{"compound": "ScRhTe", "space_group": "F-43m", "method": "TPSSh", "volume [Å³/atom]": 20.5}
{"compound": "NbCo₄Al", "space_group": "F4̄3m, #216", "system": "under uniaxial strain of +0.75% in the [001] direction", "method": "MACE-MPA-0 (machine-learned potential)", "volume [Å³/atom]": 12.2}